At the r2SCAN level, Cu at infinite dilution in Ti3P-type Nb3Si (P4_2/n, no. 86) shows a heat of solution of Cu of 0.45 eV, a heat of solution of Cu at saturation of 0.48 eV, a change of volume by one atom of Cu of -0.8 Å³ and an excess of the heat at saturation over that from the element of 0.03 eV. At the the study of adsorption in HSE06 (starting from r2SCAN's structures) level, AgBaNaSiO4 (001) (P-42_1m, no. 113) (slab: large) shows an adsorption energy of CO by HSE06 of -0.77 eV. At the r2SCAN level, Ca2TiO3 (P63/mmc) shows a volume of 12 Å³ per atom. At the r2SCAN+rVV10 level, Pd3Cs2Te4 (001) (Fmmm, no. 69) shows an ionization potential of 3.5 eV.